First-principles data

With DFT (r2SCAN), we obtain for MgHfIr2 (space group Fm-3m) a cell volume per atom of 16.0 A^3/atom.

With DFT (r2SCAN), we obtain for a (0001) slab of Sc2InB3 (space group #164) an E_surf of 0.41 J/m2.

With DFT (r2SCAN), we obtain for HfTi2Al (space group #139) a G of 64 GPa and a modulus of elasticity of 162 GPa.

With DFT (r2SCAN), we obtain for Rb6Ta5V5O28 (space group Cm) a magnetic moment of 0.00 μB/atom.

Calculations on the neutral O vacancy in BaZn2(AsO4)2 (space group #148) (at the O-rich extreme) with DFT (r2SCAN) yield a formation energy of 2.22 eV.

Calculations on L12 CrPt3 (space group Pm-3m) with DFT (r2SCAN) yield a theoretical density of 17.85 g/cc, a signed distance to the hull of all other phases (positive above) of -9 meV atom⁻¹, a cohesive energy of the solid of 5.47 eV atom⁻¹ and a total DOS at the Fermi energy of 1.24 per eV per atom.

With DFT (r2SCAN), we obtain for Lu5Y6AgO18 (space group #8) a B_0 of 150 GPa.

Calculations on Li2Ru4Ga2Al3 (space group #139) with r2SCAN+rVV10 yield a formation enthalpy of -0.51 eV atom⁻¹.

With HSE06+D3, we obtain for Cu2CdSnTeSe3 (space group #8) a magnetic moment of 0.00 μB/atom.

With DFT (r2SCAN), we obtain for CsBa7Ni9Ru3Zn4GeAs15 (space group #25) a theoretical density of 6.54 g/cc, a signed distance to the hull of all other phases (positive above) of 51 meV atom⁻¹, a cohesive energy of the solid of 3.91 eV atom⁻¹ and a total DOS at the Fermi energy of 0.52 per eV per atom.

With r2SCAN+rVV10, we obtain for AlTaCl8 (space group #12) a magnetic moment of 0.00 μB/atom.

With rev-vdW-DF2, we obtain for arsenenic acid (HAsO3) (space group #15) a theoretical density of 4.23 g/cc and a signed distance to the hull of all other phases (positive above) of 9 meV atom⁻¹.

With DFT (r2SCAN), we obtain for Cd15ZnSe16S16 (space group P1) a cell volume per atom of 22.8 A^3/atom.

With r2SCAN+rVV10, we obtain for BaZnAsF (space group #129) a cell volume per atom of 21.0 A^3/atom.

Calculations on Li2HfGeO5 (space group #129) with DFT (r2SCAN) yield an optical dielectric constant calculated with r2SCAN of 3.39.

Calculations on Mg2SnGeN4 (space group I-4) with hybrid DFT (HSE06) yield a theoretical E_gap of 2.96 eV.

Calculations on Ta2MoTe2S4 (space group R-3m) with r2SCAN+rVV10 (remark: the magnetic order is undecided) yield a magnetic moment of 0.14 μB/atom.

Calculations on a (100) slab of Sc2HfTaN4 (space group #123) (sites: 2) with RPA, on RPBE's structures yield a CO adsorption energy E_ads calculated within the random-phase approximation (RPA) of -1.25 eV.

With DFT (r2SCAN), we obtain for Ba2Pt3Ag8Cd6 (space group #166) a formation enthalpy of -0.28 eV atom⁻¹.

Calculations on a (001) slab of Ag13Zn2 (space group #2) with DFT (r2SCAN) yield an E_surf of 0.96 J/m2.

With DFT (r2SCAN), we obtain for HfPt8 (space group #139) a G of 87 GPa and a modulus of elasticity of 234 GPa.

Calculations on a (110) slab of Mg3ZnTe4 (space group #215) (against: water) with HSE06, as a correction to r2SCAN+rVV10 yield an E_vac − E_VBM (HSE06) of 6.19 eV and a HSE06 electron affinity of 3.38 eV.

With DFT (r2SCAN), we obtain for Hf7TiO16 (space group #2) a self-trapped hole (STH) level above E_v of 1.25 eV and a self-trapping energy E_ST of a hole of 0.36 eV.

With DFT (r2SCAN), we obtain for La4Ta2O11 (space group P42/n) a formation enthalpy of -3.58 eV atom⁻¹.

Calculations on Mg2ZnO3 (space group #123) with DFT (r2SCAN) yield a magnetic moment of 0.00 μB/atom.

Calculations on Li4Zn3S5 (space group #115) with DFT (r2SCAN) yield a theoretical density of 3.07 g/cc, a signed distance to the hull of all other phases (positive above) of 26 meV atom⁻¹ and a cohesive energy of the solid of 3.35 eV atom⁻¹.

With hybrid DFT (HSE06), we obtain for EuMn3InAl7Te16 (space group P1) a theoretical E_gap of 2.17 eV.

With DFT (r2SCAN), we obtain for TiMo3C3 (space group #221) a magnetic moment of 0.00 μB/atom.

With DFT (r2SCAN), we obtain for Sc3CoSi2 (space group #62) a theoretical density of 3.90 g/cc, a signed distance to the hull of all other phases (positive above) of 62 meV atom⁻¹, a cohesive energy of the solid of 5.06 eV atom⁻¹ and a total DOS at the Fermi energy of 0.48 per eV per atom.

With DFT (r2SCAN), we obtain for Si2O3S2 (space group #15) a formation enthalpy of -2.01 eV atom⁻¹.

With DFT (r2SCAN), we obtain for BaPtSi (space group #198) a G of 31 GPa and a modulus of elasticity of 83 GPa.

With DFT (r2SCAN), we obtain for LiCa2IO6 (space group #148) a formation enthalpy of -2.00 eV atom⁻¹.